Computed values

amorphous Sb60Ge6Se34 was studied in r2SCAN with HSE06's shift (remark: a learned potential made the glass), where its refractive index at 1550 nm equals 5.040.
Within r2SCAN with HSE06's shift, Sb0.52S0.48 glass (remark: a learned potential made the glass) is found to have a refractive index at 1550 nm of 3.621.
amorphous Ge23Si5Te62Se10 was studied in r2SCAN with HSE06's shift (remark: a learned potential made the glass), where its refractive index at 1550 nm equals 3.869.
Ge0.36As0.28Te0.26S0.1 glass was studied in r2SCAN with HSE06's shift (remark: a learned potential made the glass), where its refractive index at 1550 nm equals 4.330.
Within r2SCAN with HSE06's shift, amorphous Ge13S64Se23 (remark: a learned potential made the glass) is found to have a refractive index at 1550 nm of 2.182.
Ge0.37Te0.63 glass was studied in r2SCAN with HSE06's shift (remark: a learned potential made the glass), where its refractive index at 1550 nm equals 4.512.
Within r2SCAN with HSE06's shift, Ge0.22Te0.3Se0.48 glass (remark: a learned potential made the glass) is found to have a refractive index at 1550 nm of 3.095.
Si0.15Sb0.15Se0.7 glass was studied in r2SCAN with HSE06's shift (remark: a learned potential made the glass), where its refractive index at 1550 nm equals 2.595.
amorphous Ge42P8Se31Te19 was studied in r2SCAN with HSE06's shift (remark: a learned potential made the glass), where its refractive index at 1550 nm equals 3.949.
Within r2SCAN with HSE06's shift, Si0.45Te0.55 glass (remark: a learned potential made the glass) is found to have a refractive index at 1550 nm of 3.076.
Ge0.28Sb0.35Te0.37 glass was studied in r2SCAN with HSE06's shift (remark: a learned potential made the glass), where its refractive index at 1550 nm equals 5.558.
Within r2SCAN with HSE06's shift, Sb0.23Te0.77 glass (remark: a learned potential made the glass) is found to have a refractive index at 1550 nm of 5.129.